Calculated properties

Formula & Space group & Method & Remark & Calculated band gap of the surface at the semilocal level [eV] \\
\hline
Sc$_4$Sn$_3$O$_{12}$ & P$\bar{1}$, no. 2 & a search for surface states (r2SCAN) & may differ on a face or cut of like energy & 3.27 \\
Ca3Al2As2P2 & C2/c & a search for surface states (r2SCAN) & - & 1.53 \\
CdBeTe2 & Pna21 & a search for surface states (r2SCAN+rVV10) & may differ on a face or cut of like energy & 2.31 \\
Cd$_2$ZnTe$_3$ & Cc, no. 9 & a search for surface states (r2SCAN+rVV10) & may differ on a face or cut of like energy & 1.34 \\